compound  symmetry  case  method  remark  result  lab value
HfSnS3Te  P3m1, #156  -  HSE06  -  DOS near E_F (about ±0.2 eV) 0.157 states/eV per atom  -
Mg2CuAu4  I4/mmm, #139  -  LDA (VWN)  doubtful  DOS near E_F (about ±0.2 eV) 0.342 states/eV per atom  -
CaYIr4  F-43m, #216  -  rVV10  -  DOS near E_F (about ±0.2 eV) 0.931 states/eV per atom  -
Mg2PH  R-3m  -  r2SCAN  -  DOS near E_F (about ±0.2 eV) 0.052 states/eV per atom  -
LaPtGe3  I4mm, #107  -1.5% uniaxial strain along [001]  WC  -  DOS near E_F (about ±0.2 eV) 0.290 states/eV per atom  -
MgAgSn  F-43m  -  HSE06  -  DOS near E_F (about ±0.2 eV) 0.309 states/eV per atom; average Fermi velocity 11.44 10⁵ m/s  -
MnGaGe  P4/nmm, #129  -3.6% biaxial strain in the (100) plane  HSE06  -  DOS near E_F (about ±0.2 eV) 0.238 states/eV per atom; spin polarization P close to the Fermi level -12.87 %; maximum local spin moment 3.908 Bohr magnetons  unstrained MnGaGe (Cu2Sb type, P4/nmm): ordered moment = 1.66 μB (for Mn, M(I) site)
TiMoCSi  Pmm2, #25  -  vdW-DF2  -  DOS near E_F (about ±0.2 eV) 0.597 states/eV per atom  -
La4NAsSb2  P2/m, #10  -  r2SCAN  -  DOS near E_F (about ±0.2 eV) 0.130 states/eV per atom  -
HfW3  P4/mmm, #123  -  r2SCAN  -  DOS near E_F (about ±0.2 eV) 0.803 states/eV per atom; average Fermi velocity 5.827 10⁵ m/s; intraband plasma frequency ω_p (isotropic average) 7.402 eV; Drude plasma frequency for light polarized in the basal plane 7.476 eV; intraband plasma energy for polarisation parallel to the c axis 7.252 eV; ρ × λ (directional average) 6.609 10⁻¹⁶ Ω m²  -
Pb2CrO4  I4/mmm, #139  on the lattice of Ba2CrO4  r2SCAN  -  DOS near E_F (about ±0.2 eV) 0.386 states/eV per atom; spin polarization P close to the Fermi level 100 %; maximum local spin moment 1.916 Bohr magnetons  -
InZn2  I4/mmm, #139  -  r2SCAN  -  DOS near E_F (about ±0.2 eV) 0.279 states/eV per atom; intraband plasma frequency ω_p (isotropic average) 11.27 eV; Drude plasma frequency for light polarized in the basal plane 11.46 eV; intraband plasma energy for polarisation parallel to the c axis 10.88 eV; ρ × λ (directional average) 6.718 10⁻¹⁶ Ω m²; basal-plane resistivity scaling figure of merit (ρ_0λ) 6.559 10⁻¹⁶ Ω m²  -
PdPtAuCu2  Cm, #8  at 10 GPa  LDA  -  DOS near E_F (about ±0.2 eV) 0.442 states/eV per atom  -
ordered Hf0.5Zr0.5N  I4_1/amd, #141  -  r2SCAN+rVV10  -  DOS near E_F (about ±0.2 eV) 0.293 states/eV per atom  -
TiNbRuAl5  P4/mmm, #123  -  BEEF-vdW  -  DOS near E_F (about ±0.2 eV) 0.716 states/eV per atom  -
MoRuCu  I4mm, #107  -  r2SCAN  -  DOS near E_F (about ±0.2 eV) 0.884 states/eV per atom; average Fermi velocity 2.589 10⁵ m/s; intraband plasma frequency ω_p (isotropic average) 3.829 eV; Drude plasma frequency for light polarized in the basal plane 3.987 eV; intraband plasma energy for polarisation parallel to the c axis 3.489 eV; ρ × λ (directional average) 10.86 10⁻¹⁶ Ω m²  -
BaCu2Al  R-3m, #166  +2.25% uniaxial strain along [0001], other dimensions held  LDA  -  DOS near E_F (about ±0.2 eV) 0.502 states/eV per atom; average Fermi velocity 5.806 10⁵ m/s; elastic strain energy 2.926 meV/atom; axial stress under uniaxial loading (tensile positive) 1.990 GPa  -
SrZn5  P6/mmm, #191  on the lattice of SrPt5  HSE06  -  DOS near E_F (about ±0.2 eV) 0.301 states/eV per atom  -
B2 AuMg  Pm-3m, #221  +1.5% biaxial strain in the (001) plane  SOGGA  -  DOS near E_F (about ±0.2 eV) 0.280 states/eV per atom; average Fermi velocity 13.40 10⁵ m/s; elastic strain energy 0.886 meV/atom; average in-plane normal stress (+ tensile, − compressive) 0.868 GPa  -
RbErTe2  R-3m, #166  -  PBEsol+SOC  -  DOS near E_F (about ±0.2 eV) 1.590 states/eV per atom; maximum local spin moment 2.471 Bohr magnetons; maximum absolute local orbital moment 3.888 Bohr magnetons  -
Ni3In2Se2 shandite  -  -2.25% biaxial strain in the (11-20) plane  vdW-DF-cx  -  DOS near E_F (about ±0.2 eV) 0.526 states/eV per atom  -
CuHf3N4  Pm-3m, #221  -  PBEsol  -  DOS near E_F (about ±0.2 eV) 0.286 states/eV per atom; Voigt–Reuss–Hill shear modulus 154.0 GPa; Young's modulus (Voigt–Reuss–Hill average) 388.0 GPa; C11 539.0 GPa; C12 134.0 GPa; C44 128.1 GPa  -
Sn3Ge2C  I-4m2, #119  -  HSE06  -  DOS near E_F (about ±0.2 eV) 0.048 states/eV per atom  -
ordered CuGa0.5In1.5  P-4m2, #115  -  PBEsol  -  DOS near E_F (about ±0.2 eV) 0.334 states/eV per atom; intraband plasma frequency ω_p (isotropic average) 8.070 eV; Drude plasma frequency for light polarized in the basal plane 8.128 eV; intraband plasma energy for polarisation parallel to the c axis 7.953 eV; ρ × λ (directional average) 9.427 10⁻¹⁶ Ω m²; basal-plane resistivity scaling figure of merit (ρ_0λ) 9.335 10⁻¹⁶ Ω m²  -
ZrZn2Sb  I-4m2, #119  -  rSCAN  -  DOS near E_F (about ±0.2 eV) 0.363 states/eV per atom; average Fermi velocity 5.245 10⁵ m/s  -
IrCuZnSn  I-4m2, #119  -  HSE06  -  DOS near E_F (about ±0.2 eV) 0.309 states/eV per atom; average Fermi velocity 5.932 10⁵ m/s; Voigt–Reuss–Hill shear modulus 64.91 GPa; Young's modulus (Voigt–Reuss–Hill average) 171.8 GPa; C11 215.7 GPa; C12 127.4 GPa  -
ZrSbSe  Immm  -  r2SCAN  -  DOS near E_F (about ±0.2 eV) 0.201 states/eV per atom  -
V3GaO6  R3, #146  -  LDA  -  DOS near E_F (about ±0.2 eV) 0.861 states/eV per atom; spin polarization P close to the Fermi level 82.54 %; maximum local spin moment 1.881 Bohr magnetons  -
Ag3CuAl4  P4/mmm, #123  on the lattice of Ru3CuAl4  LDA (VWN)  -  DOS near E_F (about ±0.2 eV) 0.312 states/eV per atom  -
CaRhGeSi2  I4mm, #107  on the lattice of SrRhGeSi2  PBEsol  -  DOS near E_F (about ±0.2 eV) 0.376 states/eV per atom; intraband plasma frequency ω_p (isotropic average) 4.195 eV; Drude plasma frequency for light polarized in the basal plane 4.052 eV; intraband plasma energy for polarisation parallel to the c axis 4.468 eV; ρ × λ (directional average) 16.83 10⁻¹⁶ Ω m²; basal-plane resistivity scaling figure of merit (ρ_0λ) 17.90 10⁻¹⁶ Ω m²  -
CoPdNi4  Cmmm  +2.25% biaxial strain in the (001) plane, other dimensions held  HISS  doubtful: it relaxed to a cell whose proportions differ from the given one's by over 8%  DOS near E_F (about ±0.2 eV) 0.289 states/eV per atom; spin polarization P close to the Fermi level -29.65 %; maximum local spin moment 2.161 Bohr magnetons; elastic strain energy 47.78 meV/atom; average in-plane normal stress (+ tensile, − compressive) 3.898 GPa  -
InSnSb  P3m1, #156  -0.75% uniaxial strain along [0001]  rev-vdW-DF2  -  DOS near E_F (about ±0.2 eV) 0.405 states/eV per atom; elastic strain energy 0.083 meV/atom; axial stress under uniaxial loading (tensile positive) -0.199 GPa  -